{"compound": "Mo2Lu2C3", "space_group": "No. 12", "method": "r2SCAN", "net magnetic moment [μB per atom]": 0.00}
{"compound": "NbNiSe3", "space_group": "No. 12", "method": "r2SCAN+rVV10", "remark": "the magnetic order is undecided", "largest atomic moment [μB]": 0.28, "magnetisation [T]": 0.05, "size of the spin polarisation at Fermi level [%]": 22, "lead of parallel spins over the best other order [meV per magnetic atom]": 0.0}